Simulation summary

1. Ru2Al3 [I4/mmm], Na on Al's site, the lowest of the inequivalent sites: r2SCAN meta-GGA (remark: not checked against measurements) solution energy (against bulk Na and bulk Al) 3.72 eV
2. amorphous GeSe2 with one added Ag atom, charge -1, Fermi level at mid-gap, mean over cells' lowest sites: r2SCAN meta-GGA (remark: not checked against measurements; a learned potential made the glass; the guest binds to a flaw of the glass in some cells) solution energy (against bulk Ag) -0.10 eV, solution energy (against a free Ag atom) -2.97 eV